{"formula": "NiAu2In", "sg": "P4/mmm", "case": "Cu_Au, 1 of 16 replaced", "xc": "r2SCAN", "substitution energy [eV]": 0.06}
{"formula": "Mn5Si3", "sg": "P63/mcm", "xc": "N12", "density of states within about 0.4 eV of the Fermi level [states/eV per atom]": 1.188}
{"formula": "Sc2GeTe4", "sg": "I-4m2", "xc": "PET-OMat-S (machine-learned potential)", "lowest optical phonon at the zone centre (negative if imaginary) [cm⁻¹]": -50.15}
{"formula": "(001) lacunar spinel V4GaSe8 surface", "sg": "F-43m", "case": "15.1 Å thick", "xc": "PBEsol", "density of states within about 0.2 eV of the Fermi level [states/eV per atom]": 0.392, "spin polarisation near the Fermi level [%]": 9.73, "largest spin moment on one atom [μB]": 1.307}
{"formula": "SrPt2Ge", "sg": "P63/mmc", "xc": "MACE-MPA-0 (machine-learned potential)", "lowest optical phonon at the zone centre (negative if imaginary) [cm⁻¹]": 34.09}
{"formula": "(010) ordered Cs0.2Rb0.8F surface", "sg": "C2/m", "case": "6.0 Å thick", "xc": "LDA", "electron affinity [eV]": 0.77}
{"formula": "HfZrV2C3N", "sg": "P2/m", "xc": "PBEsol", "energy of formation [eV/atom]": -0.93}
{"formula": "RuPtCuAl", "sg": "Pmmm", "xc": "MACE-MPA-0 (machine-learned potential)", "volume [Å³/atom]": 13.5}
{"formula": "Hf2Ti2BiSb", "sg": "I4mm", "case": "Ga substituting for Sb, 1 in 5", "xc": "r2SCAN", "substitution energy [eV]": 0.10}
{"formula": "(100) InGa2P3 surface", "sg": "C2/m", "case": "6.0 Å thick", "xc": "r2SCAN", "ionization energy [eV]": 4.83}
{"formula": "HfSnGeSiO8", "sg": "Imm2", "xc": "PBEsol", "density [g/cm³]": 6.931, "mean distance to the nearest neighbour [Å]": 1.861, "lattice constant a [Å]": 6.415, "lattice constant b [Å]": 6.520, "lattice constant c [Å]": 6.024, "mean distance from Sn to its 6 nearest neighbours [Å]": 2.050}
{"formula": "Y5Ga2Sn", "sg": "Fmmm", "case": "V_Sn^{0}, 32-atom supercell, referenced to the pure elements", "xc": "LDA", "remark": "doubtful: it includes the strain energy of another functional's geometry", "defect formation energy [eV]": 4.01}